Calculated properties

a free-standing (011) film of 6 cation layers cut from polar orthorhombic (Pca21) ZrO2, polar axis c, with 1 × (OH⁻ added on the positive face and H⁺ added on the negative face) per 38 Å² cell
functional: r2SCAN+rVV10
remark: not checked against measurements
layer-resolved ECoN, cation layer 1 from the positive (P+) polar surface: 5.6
layer-resolved ECoN, cation layer 2 from the positive (P+) polar surface: 6.5
layer-resolved ECoN, cation layer 3 from the positive (P+) polar surface: 6.8
layer-resolved ECoN, cation layer 4 from the positive (P+) polar surface: 6.6
layer-resolved ECoN, cation layer 5 from the positive (P+) polar surface: 6.8
layer-resolved ECoN, cation layer 6 from the positive (P+) polar surface: 5.3

freestanding HfO2 membrane with (010) faces and 6 cation layers, derived from the monoclinic P21/c polymorph, after adsorption of 3 H2O per 26 Å² on each of the two surfaces
functional: r2SCAN+rVV10
remark: not checked against measurements
ECoN in cation layer 1 from the surface (mean of both sides): 6.8
ECoN in cation layer 2 from the surface (mean of both sides): 6.8
ECoN in cation layer 3 from the surface (mean of both sides): 6.8